Calculated properties

| compound | system | functional | remark | result |
|---|---|---|---|---|
| clean (110) surface of Ta | reaction CCTBA → CO* + C11H10Co2O5* (dissociative adsorption), 1.23 nm² supercell | r²SCAN+rVV10 | - | Bader charge on the reacting Ta atom in the transition state 0.75 e; Bader charge on the reacting Co atom in the transition state 0.39 e; Bader charge on the reacting C atom in the transition state -0.78 e |
| bare cubic TaN(100), distorted | reaction Hf(NMe2)3* → Hf(NMe2)2* + NMe2* (further dissociation; following Hf(NMe2)4 → Hf(NMe2)3* + NMe2*; the grafted Hf is bonded to one N of the surface), 1.54 nm² cell | r²SCAN+rVV10 | its electronic state is in doubt; the ideal slab's distortion is peculiar to this cell | Bader charge on the reacting Ta atom in the transition state 1.84 e; Bader charge on the reacting Hf atom in the transition state 1.73 e; Bader charge on the reacting N atom in the transition state -1.23 e |